When MoRu3Si2(101) [No. 123] (11.0 Å film) is calculated with r2SCAN, the work function φ is 4.34 eV.
When the (111) surface of NbRh3 [Pm-3m] (8.9 Å film) is calculated with r2SCAN, the work function φ is 4.94 eV.
When Ca2Ir2GaAl(001) [No. 15] (4.2 Å film) is calculated with BLYP (remark: doubtful), the work function φ is 2.18 eV.
We ran HSE06+D3(BJ) on a 2D slab of MoReS3Te [No. 6] (3 layers) (remark: doubtful) and found that its work function φ is 3.82 eV.
When TiAlV2C4(010) [No. 12] (7.4 Å film) is calculated with r2SCAN-L, the work function φ is 4.54 eV.
We ran LDA on the (10-10) surface of MoNi5 [P-62m] (11.3 Å film) and found that its work function φ is 4.97 eV.
We ran PBEsol on a (100)-cut slab of MgZrSb (about 11 Å thick (on the ordered crystal's own axes)) and found that its work function φ is 3.95 eV.
When a (110)-cut slab of Y2NiIn (about 7 Å thick (on the ordered crystal's own axes), with Al for the outermost In) is calculated with r2SCAN, the work function φ is 3.35 eV.